DFT results

Formula, Space group, Case, Method, Remark, Result
Hf2ZrNbO8, Pmm2, +1.6% biaxial strain in the (001) plane, r2SCAN meta-GGA, doubtful, DOS near EF (about ±0.4 eV) 0.301 states/eV per atom
hexagonal ordered W₀.₂₅Mo₀.₇₅C, P6₃/mmc, biaxially strained by -2.4% in the (0001) plane, DFT (PBEsol), -, DOS near EF (about ±0.4 eV) 0.299 states/eV per atom; energy difference ΔE with respect to the unstrained lattice 27.69 meV/atom; ⟨σ∥⟩ (tension positive) -18.88 GPa